Crystal; Symmetry; System; Theory; Remark; Result
Pd + I system (two neutral atoms in free space); -; most stable electronic state found; scalar-relativistic r2SCAN; -; "highest occupied orbital energy (0.8 Å apart) -1.70 eV; highest occupied orbital energy (0.9 Å apart) -1.70 eV; highest occupied orbital energy (1 Å apart) -3.78 eV; highest occupied orbital energy (1.1 Å apart) -5.25 eV; highest occupied orbital energy (1.2 Å apart) -5.84 eV; highest occupied orbital energy (1.3 Å apart) -5.76 eV"
Rh; No. 225; diffusion of the Au_Rh-Va_Rh complex, path: the lowest for long-range travel; PBEsol; this method missed its lab check; "migration volume (positive if pressure raises the barrier) 2.8 Å³; slope of the migration barrier with tensile biaxial strain in the (111) plane (minimum over orientations) -93 meV/%; slope of the migration barrier with tensile biaxial strain in the (111) plane (maximum over orientations) -60 meV/%; slope of the migration barrier with tensile strain under uniaxial stress along [100] (minimum over orientations) -140 meV/%; slope of the migration barrier with tensile strain under uniaxial stress along [100] (maximum over orientations) 46 meV/%"
carbon-doped ZrO2 in the polar Pca2_1 phase, C on 3.12% of cation sites; -; zero external stress, single Zr31CO64 SQS cell, concerted ferroelectric switching via tetragonal geometry; HSE06 on r2SCAN+rVV10 geometries; -; calculated band gap (at the transition state) 4.9 eV
gaseous Al(SiMe3)Cl2; -; name: dichloro(trimethylsilyl)aluminium; ωB97M-V//ωB97X-D3(BJ); not checked against measurements; "vertical ionization energy 9.40 eV; adiabatic ionization energy 8.58 eV; vertical electron affinity 0.02 eV; adiabatic electron affinity 0.89 eV; anion vertical detachment energy 1.80 eV"
electron-impact dissociative attachment of SnHI2 gas forming SnHI and I⁻; -; -; r2SCAN-D4//ωB97X-D3(BJ); not checked against measurements; thermochemical threshold energy at 0 K -1.45 eV
hexagonal wurtzite AlN having Ca on 18.8% of its cation sites and compensating vacancies on 6.25% of its N sites; -; zero stress, one Al39Ca9N45 special quasirandom structure (SQS); r2SCAN+rVV10; this method missed its lab check; "optical permittivity perpendicular to c 4.73; optical permittivity along c 4.93"
(0001)-oriented β-Si3N4 with surface concentrations of 6.0 × 10¹⁴ NH2/cm² and 6.0 × 10¹⁴ NH/cm²; -; "Cl atom (in Cl2H2NSi; bonded to Si; one of 2 alike) of the adsorbed product of the step N-SiCl3* + NH3 → N-SiCl2(NH2)* + HCl (earlier: SiCl4 binds at N-H and loses Cl as HCl), areal coverage of 0.67 per square nanometer"; PBEsol ΔSCF on r2SCAN+rVV10 geometries; "not checked against measurements; the product may have lower forms"; core-level Cl 2p3/2 binding-energy shift (relative to Cl bonded to Si in gaseous SiCl4) -2.88 eV
In2O3 (Ia-3) doped with tungsten to 9.5×10²⁰ cm⁻³ (3.12% of the indium sites); -; neutral dopants periodically arranged on sites of symmetry 2 with 6-fold oxygen coordination, undoped lattice constants from r2SCAN, SOC omitted; HSE06 on r2SCAN geometries; "not checked against measurements; another form is close in energy, and other methods may prefer it"; dopant scattering potential for electrons (rms matrix element times cell volume, between states 0.62 Å⁻¹ apart and 1.21 eV from the band edge) 39 eV Å³
H interstitial in amorphous In-Ga-Zn-O (In:Ga:Zn = 2:2:1); -; mean over 3 sites with 3 In around the hydroxyl's O, Fermi level at the conduction band minimum, against ½H2; HSE06; "a learned potential made the glass; not checked against measurements"; formation energy (charge +1) -0.69 eV
diamond cubic Si; No. 227; Y_Si, defect charge +1, Y in a relaxed off-site position, scattering by free carriers excluded, 1e20 defects per cm³; HSE06 (partly with r2SCAN force constants) + T-matrix and Boltzmann transport; "the same calculation in r2SCAN missed its lab check on dopants that give free carriers; rough, as its electronic state depends on the k-points"; "mean phonon-defect scattering rate from the mass change alone (1 THz) 0.14 ns⁻¹; mean phonon-defect scattering rate from the mass change alone (1.5 THz) 0.86 ns⁻¹; mean phonon-defect scattering rate from the mass change alone (2 THz) 3.9 ns⁻¹; mean phonon-defect scattering rate from the mass change alone (3 THz) 110 ns⁻¹; mean phonon-defect scattering rate from the mass change alone (4 THz) 92 ns⁻¹; mean phonon-defect scattering rate from the mass change alone (6 THz) 49 ns⁻¹"
gas-phase dissociative electron attachment e⁻ + FeCp(SiH3)(CO)2 → FeCp(CO)2 + SiH3⁻; -; -; ωB97M-V//ωB97X-D3(BJ); "not checked against measurements; the double hybrid and the other functionals disagree"; thermochemical threshold energy at 0 K 1.05 eV
metal-ferroelectric-metal stack of (001)-oriented P4mm KNbO3 and Ag(001) electrodes at zero bias; -; 16 cation planes thick, ending in NbO2 below and KO above, fcc Ag strained to fit the film, abrupt single-domain model, polarized toward the top interface; PBEsol on r2SCAN+rVV10 geometries; "not checked against measurements; sensitive to the k-mesh; carriers spilled into the film in r2SCAN+rVV10, so barriers and fields reflect a pinned band edge, not the interface"; out-of-plane electric field in the film (negative if it opposes the polarization) 3.8 MV/cm